Computed values

formula, space group, system, method, remark, result
Pt2NiAl3, R3m, "Ga substituting for Al (site 1 of 3), 1 in 12", r²SCAN, -, density of states within about 0.4 eV of the Fermi level 0.477 states/eV per atom
Na2LiAu3, P63/mmc, -, PBEsol, -, density of states within about 0.4 eV of the Fermi level 0.251 states/eV per atom
tetragonal intermetallic Pt4NiAu, P4/mmm, -, LDA, -, density of states within about 0.4 eV of the Fermi level 1.322 states/eV per atom; spin polarisation near the Fermi level -10.81 %; largest spin moment on one atom 0.526 μB
OsOBrCl, C2/c, -, TM, -, density of states within about 0.4 eV of the Fermi level 0.260 states/eV per atom
IrAl3, P63/mmc, "As substituting for Ir, 25% As", HSE06, -, density of states within about 0.4 eV of the Fermi level 0.188 states/eV per atom
trigonal intermetallic Au4In3Sn3, P3m1, -, PBEsol, -, density of states within about 0.4 eV of the Fermi level 0.359 states/eV per atom
tetragonal intermetallic SrPdSn3, I4mm, "Ba on the Sr site, 1 out of 5", HISS, -, density of states within about 0.4 eV of the Fermi level 0.268 states/eV per atom
trigonal intermetallic Pt7Cu2, P-31m, "Ag on the Cu site, 1 out of 6", HSE06, -, density of states within about 0.4 eV of the Fermi level 0.673 states/eV per atom
orthorhombic intermetallic Au4Zn3In, Pmma, "Cd on the In site, 1 out of 4", PBEsol, doubtful, density of states within about 0.4 eV of the Fermi level 0.234 states/eV per atom
HfZrBiSb, P-3m1, "Sn substituting for Sb (next to 6 Zr), 1 in 8", HSE06, -, density of states within about 0.4 eV of the Fermi level 0.318 states/eV per atom
tetragonal GaAlNP, P-4m2, "Sn on the Al site, 1 out of 8", PBEsol, -, density of states within about 0.4 eV of the Fermi level 0.071 states/eV per atom
hexagonal intermetallic Rh2Al5, P6_3/mmc, -, mTASK, -, density of states within about 0.4 eV of the Fermi level 0.124 states/eV per atom